* intermetallic Sc5In4Sn (P4/mmm): r2SCAN crystallographic density Dx 5.940 g/cm3, avg. NN distance rNN 3.128 angstrom, lattice parameter a 3.250 angstrom, length of lattice vector c 21.25 angstrom, mean distance between the tin site and the 12 closest atoms 3.170 angstrom
* ordered Zr0.8Ti0.2O (C2/m): LAK (remark: doubtful: it includes the strain energy of another functional's geometry) formation energy -2.67 eV/atom
* intermetallic Mo5Pt4Mn (P4/mmm): LDA (remark: doubtful: it includes the strain energy of another functional's geometry) formation energy -0.23 eV/atom
* platinum monosulfide (P42/mmc), -1.5% biaxial strain in the (001) plane: WC (remark: without LO-TO splitting) maximum zone-center phonon frequency (no LO-TO splitting) 474 cm-1
* TiSi3O8 (P2/m): r2SCAN (remark: doubtful) electron band mass 1.20 m0
* iron zinc lead oxide FeZnPb2O6 (R3): PBEsol formation energy -1.05 eV/atom
* intermetallic AuIn2SnBi (P3m1): HSE06 computed E_gap 0.00 eV
* sodium yttrium indium iodide NaYIn2I6 (R3): HSE06 cell volume per atom 44.0 A^3/atom